Simulation summary

formula, space group, system, theory, remark, result
Cd3Hg3S5Te, P3m1, "neutral Te interstitial, 36-atom cell, from the pure elements", AM05, doubtful: it includes the strain energy of another functional's geometry, ΔE_f 1.57 eV
Y3Pd2Ga3Ge, P-62m, "(10-10) surface, 12.7 Å film", PET-OMat-S (machine-learned potential), -, surface formation energy 1.11 J/m^2
MoSn₄S₁₀, "C2/m, monoclinic", -, DFT-r2SCAN, -, mean density of states in a window of roughly ±0.4 eV centred on E_F 0.196 states/eV per atom; spin polarization P close to the Fermi level 77.77 %; maximum local spin moment 1.488 μB
Ta₂Ir₆B, "Fm3̄m, cubic", -, DFT-PBEsol, -, mean density of states in a window of roughly ±0.4 eV centred on E_F 0.527 states/eV per atom
MgHfBi, P4/nmm, "(100) surface, 10.8 Å film", vdW-DF3-opt1, doubtful: it includes the strain energy of another functional's geometry, surface formation energy 1.21 J/m^2
Mg₅SSe₄(010) surface, "Immm, orthorhombic", 5.4 Å film, DFT-HSE06, -, computed band-gap energy 3.35 eV
La₆Co₂N(110) surface, "C2/m, monoclinic", 11.2 Å film, r2SCAN+rVV10+SOC, -, work function 2.61 eV
TaRuPd₂, "P4/mmm, tetragonal", "zirconium dopant on a tantalum site (ZrTa), 1 in 8", vdW-DF3-opt1, -, mean density of states in a window of roughly ±0.4 eV centred on E_F 0.701 states/eV per atom
BaSrLa₂Co₄O₁₀, "I4/mmm, tetragonal", -, SevenNet-l3i5 (machine-learned potential), -, VRH shear modulus G 18.25 GPa; Young's modulus (Voigt–Reuss–Hill average) 52.12 GPa; maximum zone-centre vibrational frequency of the computational cell 446.9 cm⁻¹; enthalpy of mixing ΔH_mix from the P4/mmm end members BaLaCo₂O₅ and SrLaCo₂O₅ 1.226 meV/atom; Voigt-Reuss-Hill Poisson ratio ν_VRH 0.428; longitudinal sound velocity v_l (polycrystalline) 4.862 km s⁻¹
Y₄CSb₂, "Fmmm, orthorhombic", -, DFT-PBEsol, -, cell volume per atom 24.8 Å3/atom
rutile WO2, P42/mnm, "(101) surface, 7.1 Å film", DFT-r2SCAN, -, mean nearest-neighbour distance 1.917 Å; separation of the film's two opposite outermost atomic planes 5.816 Å; separation of the closest pair of atoms 1.851 Å
Hf2Zr2NbS10, P3m1, "Se substituting for S (site 4 of 10), 1 in 30", rMS-RPBEl, -, mean density of states in a window of roughly ±0.4 eV centred on E_F 0.205 states/eV per atom
Ag₂Cu₃(101̄1) surface, "R3̄m, rhombohedral", 9.4 Å film, MS-PBEl, doubtful: it includes the strain energy of another functional's geometry, surface formation energy 1.04 J/m^2
NbMnIrAl, "F4̄3m, cubic", -, PBEsol+SOC, "doubtful: the average over energy may be far from the value at the Fermi level itself, and can even change the other way", mean density of states in a window of roughly ±0.4 eV centred on E_F 0.323 states/eV per atom
Ca6GaAl, -, "(100) film, about 13 Å thick ({110} on the underlying tetragonal axes), with Zn for the outermost Al", DFT-PBEsol, -, mean nearest-neighbour distance 3.257 Å; distance between the outermost atomic planes 10.61 Å; minimum distance d_min from a substitution site to any atom in the rest of the slab 3.028 Å
Ag₁₂InAl₃, "P4/mmm, tetragonal", "neutral silver vacancy (VAg) (site 4 of 5), 32-atom cell, from the pure elements", DFT-r2SCAN, -, ΔE_f 0.66 eV